HSE06 + spin-orbit coupling run on monoclinic copper diphosphide in P21/c, p-type transport finished: S at carrier concentration 1e+18 cm⁻³ and T = 900 K = 724 μV K⁻¹, S at carrier concentration 1e+19 cm⁻³ and T = 900 K = 527 μV K⁻¹, S at carrier concentration 1e+20 cm⁻³ and T = 900 K = 330 μV K⁻¹, S at carrier concentration 1e+21 cm⁻³ and T = 900 K = 142 μV K⁻¹
HSE06 + spin-orbit coupling run on orthorhombic KGeON in Pca21, p-type transport finished: S at carrier concentration 1e+18 cm⁻³ and T = 900 K = 793 μV K⁻¹, S at carrier concentration 1e+19 cm⁻³ and T = 900 K = 594 μV K⁻¹, S at carrier concentration 1e+20 cm⁻³ and T = 900 K = 397 μV K⁻¹, S at carrier concentration 1e+21 cm⁻³ and T = 900 K = 205 μV K⁻¹
r²SCAN + spin-orbit coupling run on orthorhombic Zn(NH3)CO3 in Pna21, p-type transport finished: S at carrier concentration 1e+18 cm⁻³ and T = 900 K = 819 μV K⁻¹, S at carrier concentration 1e+19 cm⁻³ and T = 900 K = 621 μV K⁻¹, S at carrier concentration 1e+20 cm⁻³ and T = 900 K = 422 μV K⁻¹, S at carrier concentration 1e+21 cm⁻³ and T = 900 K = 224 μV K⁻¹
HSE06 + spin-orbit coupling run on monoclinic magnesium metaniobate in C2/m, conduction electrons finished: S at carrier concentration 1e+18 cm⁻³ and T = 900 K = -846 μV K⁻¹, S at carrier concentration 1e+19 cm⁻³ and T = 900 K = -648 μV K⁻¹, S at carrier concentration 1e+20 cm⁻³ and T = 900 K = -449 μV K⁻¹, S at carrier concentration 1e+21 cm⁻³ and T = 900 K = -251 μV K⁻¹
r²SCAN + spin-orbit coupling run on InGaSnF6 in P3m1, electrons finished: S at carrier concentration 1e+18 cm⁻³ and T = 900 K = -649 μV K⁻¹, S at carrier concentration 1e+19 cm⁻³ and T = 900 K = -452 μV K⁻¹, S at carrier concentration 1e+20 cm⁻³ and T = 900 K = -264 μV K⁻¹, S at carrier concentration 1e+21 cm⁻³ and T = 900 K = -121 μV K⁻¹
r²SCAN + spin-orbit coupling run on tetragonal GaMoO4F in P4/nmm, conduction electrons finished: S at carrier concentration 1e+18 cm⁻³ and T = 900 K = -757 μV K⁻¹, S at carrier concentration 1e+19 cm⁻³ and T = 900 K = -559 μV K⁻¹, S at carrier concentration 1e+20 cm⁻³ and T = 900 K = -361 μV K⁻¹, S at carrier concentration 1e+21 cm⁻³ and T = 900 K = -168 μV K⁻¹
HSE06 + spin-orbit coupling run on monoclinic LiGaW2O8 in P2/c, conduction electrons finished: S at carrier concentration 1e+18 cm⁻³ and T = 900 K = -805 μV K⁻¹, S at carrier concentration 1e+19 cm⁻³ and T = 900 K = -607 μV K⁻¹, S at carrier concentration 1e+20 cm⁻³ and T = 900 K = -409 μV K⁻¹, S at carrier concentration 1e+21 cm⁻³ and T = 900 K = -211 μV K⁻¹
HSE06 + spin-orbit coupling run on orthorhombic K2ZnSi2O6 in C2221, p-type transport (remark: The holes are so heavy that they may hop rather than move in bands, which the calculation assumes) finished: S at carrier concentration 1e+18 cm⁻³ and T = 900 K = 857 μV K⁻¹, S at carrier concentration 1e+19 cm⁻³ and T = 900 K = 659 μV K⁻¹, S at carrier concentration 1e+20 cm⁻³ and T = 900 K = 461 μV K⁻¹, S at carrier concentration 1e+21 cm⁻³ and T = 900 K = 263 μV K⁻¹
HSE06 + spin-orbit coupling run on rhombohedral Sn3GeTe4 in R3m, conduction electrons finished: S at carrier concentration 1e+18 cm⁻³ and T = 900 K = 80 μV K⁻¹, S at carrier concentration 1e+19 cm⁻³ and T = 900 K = -102 μV K⁻¹, S at carrier concentration 1e+20 cm⁻³ and T = 900 K = -215 μV K⁻¹, S at carrier concentration 1e+21 cm⁻³ and T = 900 K = -132 μV K⁻¹
HSE06 + spin-orbit coupling run on triclinic Li3Ga(BO3)2 in P-1, p-type transport (remark: The holes are so heavy that they may hop rather than move in bands, which the calculation assumes) finished: S at carrier concentration 1e+18 cm⁻³ and T = 900 K = 812 μV K⁻¹, S at carrier concentration 1e+19 cm⁻³ and T = 900 K = 614 μV K⁻¹, S at carrier concentration 1e+20 cm⁻³ and T = 900 K = 416 μV K⁻¹, S at carrier concentration 1e+21 cm⁻³ and T = 900 K = 216 μV K⁻¹
r²SCAN + spin-orbit coupling run on monoclinic PdP2O6 in C2/c, p-type transport (remark: The holes are so heavy that they may hop rather than move in bands, which the calculation assumes) finished: S at carrier concentration 1e+18 cm⁻³ and T = 900 K = 842 μV K⁻¹, S at carrier concentration 1e+19 cm⁻³ and T = 900 K = 644 μV K⁻¹, S at carrier concentration 1e+20 cm⁻³ and T = 900 K = 445 μV K⁻¹, S at carrier concentration 1e+21 cm⁻³ and T = 900 K = 243 μV K⁻¹
HSE06 + spin-orbit coupling run on trigonal RhSeF in P3m1, p-type transport finished: S at carrier concentration 1e+18 cm⁻³ and T = 900 K = 633 μV K⁻¹, S at carrier concentration 1e+19 cm⁻³ and T = 900 K = 436 μV K⁻¹, S at carrier concentration 1e+20 cm⁻³ and T = 900 K = 244 μV K⁻¹, S at carrier concentration 1e+21 cm⁻³ and T = 900 K = 99 μV K⁻¹